DFT results

bixbyite In2O3 (Ia-3), interstitial H next to interstitial H by r2SCAN -> binding energy of the complex (isolated defects minus complex) for H_i[+1] + H_i[+1] ⇌ (H_i–H_i)[+2] -0.29 eV
baddeleyite-type HfO2, substitutional F impurity at the O site paired with a substitutional Zr impurity at the Hf site by r2SCAN -> binding energy of the complex (isolated defects minus complex) for F_O[+1] + Zr_Hf[0] ⇌ (F_O–Zr_Hf)[+1] 0.02 eV